r2SCAN gives La₂NiCu (P2₁/m, #11) a closest interatomic contact involving nickel of 2.664 Å. r2SCAN gives YNiIn (C2/m) a closest interatomic contact involving nickel of 2.616 Å.